Simulation summary

## bare m-WO3(001), reaction H2S → SH* + H* (dissociative adsorption), 1.08 nm² cell
r2SCAN+rVV10 results
q_Bader of the reacting W atom at the TS: 3.06 e
q_Bader of the reacting O atom at the TS: -1.18 e
q_Bader of the reacting S atom at the TS: -0.42 e
q_Bader of the reacting H atom at the TS: 0.52 e